{"formula": "MoO6Sc3", "sg": "R-3, no. 148", "xc": "r2SCAN+U", "net magnetization [μ_B/atom]": 0.00}
{"formula": "CoNb3Se6", "sg": "P6322, no. 182", "xc": "r²SCAN", "net magnetization [μ_B/atom]": 0.00}
{"formula": "Cs2Mo3O10", "sg": "C2/c, no. 15", "xc": "r²SCAN", "net magnetization [μ_B/atom]": 0.00}
{"formula": "P2Rb2S6", "sg": "Immm, no. 71", "xc": "r2SCAN+rVV10", "net magnetization [μ_B/atom]": 0.00}
{"formula": "GaNi6Tc", "sg": "P4/mmm, no. 123", "xc": "r²SCAN", "net magnetization [μ_B/atom]": 0.26}
{"formula": "Co2Lu2Mn", "sg": "Immm, no. 71", "xc": "r²SCAN", "net magnetization [μ_B/atom]": 0.00}
{"formula": "Sr5Ti5O13", "sg": "P-1", "xc": "r²SCAN", "net magnetization [μ_B/atom]": 0.17}
{"formula": "Cu3RbSe2", "sg": "C2/m, no. 12", "xc": "HSE06", "net magnetization [μ_B/atom]": 0.00}
{"formula": "Mo2O6Ta", "sg": "P42/mnm, no. 136", "xc": "r2SCAN+rVV10", "net magnetization [μ_B/atom]": 0.00}
{"formula": "CsLaTe3Zn", "sg": "Cmcm, no. 63", "xc": "HSE06", "net magnetization [μ_B/atom]": 0.00}
{"formula": "O6Se2Ti", "sg": "P21/c, no. 14", "xc": "r²SCAN", "net magnetization [μ_B/atom]": 0.00}
{"formula": "Ca3OZn", "sg": "I4/mcm, no. 140", "xc": "r²SCAN", "net magnetization [μ_B/atom]": 0.00}